Calculated properties

## Mn2AgAl (space group P4/mmm), spins ferromagnetic
DFT-r2SCAN results
remark: doubtful: it includes the strain energy of another functional's geometry
ΔEf: 0.03 eV atom⁻¹